TiSnS4 (space group P2/m, monoclinic), two-dimensional (2D) nanosheet, 2-layer-thick film / r²SCAN+rVV10 / ionization energy: 6.8 eV
BaSnS2 (space group P21/c), (010) surface, 12.0 Å film / PBE / ionization energy: 3.7 eV
chalcopyrite CuGaSe2 (space group I-42d), (110) surface, 8.0 Å film / HSEsol / ionization energy: 6.0 eV
BiSb3Se2Te4 (space group Cm, monoclinic), two-dimensional (2D) nanosheet, 2-layer-thick film / r²SCAN (remark: doubtful) / ionization energy: 4.9 eV
Pb5Se3Te2(1 0 0) slab (space group C2/m, monoclinic), 19.4 Å thick film / HSE06 / ionization energy: 5.0 eV
GeSi2N4 (space group P21/m), (010) surface, 4.4 Å film / PBE / ionization energy: 5.9 eV
orthorhombic MgSiN2(0 1 0) slab, 16.2 Å thick film / HSE06 / ionization energy: 6.4 eV
ScCu3In2O6 (space group C2/m), (010) surface, 9.8 Å film / r²SCAN+D3(BJ)-ATM / ionization energy: 4.3 eV